Computed values

1. Ca₂Ru₂Ga (space group #71): r²SCAN C11 167 GPa, C12 99.5 GPa, C13 33.6 GPa, C22 200 GPa, C23 52.3 GPa, C33 111 GPa
2. Eu₂Te₄O₁₁ (space group #15): r²SCAN C46 -10.3 GPa
3. Y₃Au₂In₃ (space group #189): r²SCAN C11 123 GPa, C12 60.4 GPa, C13 61.9 GPa, C33 96.0 GPa, C44 55.3 GPa
4. BaLuCuFeO5 (space group P4mm): r2SCAN+U C11 281 GPa, C12 167 GPa, C13 71.5 GPa, C33 103 GPa, C44 50.5 GPa, C66 130 GPa
5. Sc₇Ge₂Te₂ (space group #44): r²SCAN C44 38.9 GPa, C55 57.0 GPa, C66 58.4 GPa
6. Ta₅Rh (space group #123): r²SCAN C11 286 GPa, C12 215 GPa, C13 172 GPa, C33 300 GPa, C44 78.8 GPa, C66 80.1 GPa
7. RhOF (space group #4): r²SCAN C11 151 GPa, C12 130 GPa, C13 104 GPa, C22 193 GPa, C23 127 GPa, C33 273 GPa
8. PbScInBr6 (space group P312): r2SCAN+rVV10 C11 32.0 GPa, C12 24.7 GPa, C13 13.5 GPa, C33 18.7 GPa, C44 7.0 GPa, C15 -3.2 GPa